Computed values

compound; space group; case; functional; DOS within ~0.4 eV of EF [states/eV per atom]
Sr2PdZn3Ga4; C222; Sn substituting for Zn (5-fold site), 1 in 9; GGA-PBEsol; 0.437